Task: estimate the r2SCAN, of the electrons alone, at long wavelengths result for LiNbS2 (R3m).
Answer: Δn 1.262

Q: What does r2SCAN, of the electrons alone, at long wavelengths give for Si2B2O7 (P1)?
A: The Δn is 0.095 and the refractive index is 1.524.

Q: What does r2SCAN, of the electrons alone give for Cs2AgBiCl6 double perovskite (Fm-3m)?
A: The Δn is 0.000 and the refractive index is 1.969.

Task: estimate the r2SCAN, of the electrons alone, at long wavelengths result for TlTaBr5Cl3 (P1, triclinic).
Answer: Δn 0.421 and refractive index 2.123

Task: estimate the HSE06, of the electrons alone, at long wavelengths result for TlSbF4 (P21/m, monoclinic).
Answer: Δn 0.058 and refractive index 1.611

Task: estimate the r2SCAN, of the electrons alone, at long wavelengths result for B2SO6 (Ibam).
Answer: Δn 0.072 and refractive index 1.656

Task: estimate the r2SCAN, of the electrons alone, at long wavelengths result for Na2SrZnSb2 (Pmc21, orthorhombic).
Answer: Δn 0.318 and refractive index 3.241

Q: What does r2SCAN, of the electrons alone, at long wavelengths give for SiB2O5 (C2, monoclinic)?
A: The Δn is 0.091 and the refractive index is 1.457.